DFT results

Crystal; Symmetry; Theory; Remark; E_f [eV/atom]; observed
tetragonal HfCo₆Sn intermetallic; P4/mmm; vdW-DF2; doubtful: it includes the strain energy of another functional's geometry; 0.19; -
tetragonal CaAuGa₃ intermetallic; I4mm; r2SCAN; -; -0.56; -
Ni2Pd2In5Bi; P3m1; r²SCAN+rVV10; -; -0.27; -
tetragonal KAgH₃ (potassium silver hydride); I4/mmm; r2SCAN; -; -0.04; -
AgHg2GaSe3S; Cm; PBEsol; -; -0.31; -
CdSnO3; R32; r2SCAN; doubtful: it includes the strain energy of another functional's geometry; -1.62; -
orthorhombic FeAg₂GeSe₄; Pmn2₁; optB88-vdW; "not the ground state; doubtful: it includes the strain energy of another functional's geometry"; -0.13; FeAg2GeSe4 (phase not stated): formation enthalpy -221.1 kJ/mol (298 K, second of two phase regions, EMF of galvanic cells)
trigonal MoNb₄Si₃C₈; P3m1; PET-OMat-S (machine-learned potential); -; 0.18; -
orthorhombic Fe₄Co₄PtNi intermetallic; Amm2; SevenNet-l3i5 (machine-learned potential); -; -0.07; -
TiNbV2N4; P4/mmm; PBEsol; -; -1.36; -
orthorhombic HfZrTi₂As₂ (hafnium zirconium titanium arsenide); Cmmm; PBEsol; -; -1.02; -
monoclinic Ta₂PdNiSi₄ (tantalum palladium nickel silicide); Pm; r2SCAN; -; -0.31; -
TiSnO4; I-4m2; PBEsol; -; -2.36; -
rhombohedral Ba₂AuN (barium gold nitride); R3m; PBEsol; -; -0.58; -
monoclinic VMoAlGe₃ (vanadium molybdenum aluminum germanide); Cm; PBEsol; -; -0.23; -
InB4NP4; R3m; r2SCAN; -; -0.14; -